Simulation summary

Within DFT-LDA, Au5Zn in R32, no. 155 (remark: doubtful: it includes the strain energy of another functional's geometry) is found to have an enthalpy of formation of -0.08 eV per atom.
In experiments on PdTe2 (P-3m1), the formation enthalpy is -75.75 kJ/mol (298.15 K, solution calorimetry). Within vdW-DF-cx, PdTe2 (palladium ditelluride) in Pbca, no. 61 (remark: doubtful: it includes the strain energy of another functional's geometry) is found to have an enthalpy of formation of -0.26 eV per atom.
Within PET-MAD-S 1.6 (machine-learned potential), Lu2ScGa9 in P-3m1 is found to have an enthalpy of formation of -0.52 eV per atom.
Within DFT (PBE), In3GaO6 in R-3 (R-3 order with 50% unlike pairs) is found to have an enthalpy of formation of -1.57 eV per atom.
Within DFT (PBEsol), Si4Ta2WZr in Pmm2, no. 25 (remark: doubtful: it includes the strain energy of another functional's geometry) is found to have an enthalpy of formation of -0.31 eV per atom.
Within SevenNet-0+D3(BJ) (machine-learned potential), O6SnSrZr2 in Cmmm, no. 65 is found to have an enthalpy of formation of -2.88 eV per atom.
Within DFT (PBE), HfZrSn2S8 in C2/m is found to have an enthalpy of formation of -0.90 eV per atom.
Within PBE+D3(BJ), ClCuSbSc in R3m, no. 160 is found to have an enthalpy of formation of -0.67 eV per atom.